Simulation summary

r2SCAN run on SrCrTeO6 in P312, trigonal finished: energy above hull (E_hull) = 13 meV/atom, energy of cohesion = 4.79 eV/atom, ρ_calc = 4.93 g/cm^3, ΔHf (incl. SOC) = -2.049 eV/atom
HSE06 run on Cs2ZrBr4Cl2 in C2/m, monoclinic finished: theoretical minimum direct energy gap = 4.00 eV, theoretical Eg^SOC = 3.94 eV
r2SCAN+rVV10 run on C8H14O10S2 in P2_1, monoclinic finished: mh* along a = 3.2 m_0, effective hole mass parallel to b = 8.5 m_0
r2SCAN run on Sc3MgN in Pm-3m, cubic finished: volume-normalised absorption cross-section of a small spherical particle in water over 400–700 nm = 16 μm²/μm³, volume-normalised absorption cross-section of a small spherical particle in water over 700–1350 nm = 5.7 μm²/μm³
r2SCAN run on V2W6Mo in P-3m1 finished: theoretical bandgap = 0.00 eV
r2SCAN run on Li5ReN4 in Pmmn finished: rigidity modulus = 49.6 GPa, elastic modulus = 122 GPa, Poisson ratio (ν) = 0.23, ρ_calc = 4.28 g/cm^3, bulk modulus (K) = 76.2 GPa, AU = 0.16
r2SCAN run on NiAg3Al6 in Pnnm, orthorhombic finished: plasma frequency ωp = 4.99 eV, root-mean-square Fermi velocity = 8.05 ×10⁵ m/s, resistivity–mean free path product (ρλ) = 17.0 ×10⁻¹⁶ Ω m², smallest intraband plasma frequency = 4.22 eV, ωp,max = 5.80 eV, resistivity scaling figure of merit ρλ for the best axis = 13.4 ×10⁻¹⁶ Ω m²
r2SCAN run on BiSnF7 in P2_1/c, monoclinic finished: hydrostatic pressure coefficient of the energy gap = 2.7 meV/GPa, theoretical volumetric deformation potential of the energy gap = -0.11 eV, theoretical V(∂Eg^dir/∂V) = -0.11 eV, bulk modulus (K) = 40.4 GPa
r2SCAN run on Ni2IrSb in P4/mmm, tetragonal finished: n(Sb 5p) per atom summed over filled states = 3.3, mean energy of the filled antimony 5p states measured from the Fermi level = -5.67 eV
r2SCAN run on Ni13Ga3Ge6 in P3_121, trigonal finished: shortest Ni–Ge bond length = 2.31 Å, shortest Ni–Ga bond length = 2.45 Å
r2SCAN run on FeCo3Ge in Cmcm, orthorhombic finished: d ln μ/d ln V of the magnetic moment μ = 0.70, bulk modulus (K) = 189 GPa
r2SCAN+rVV10 run on Mn2TiSe6 in C2/m, monoclinic finished: elastic constant C11 = 38.0 GPa, elastic constant C12 = 17.5 GPa, elastic constant C13 = 35.1 GPa, elastic constant C22 = 107 GPa, elastic constant C23 = 16.1 GPa, elastic constant C33 = 54.5 GPa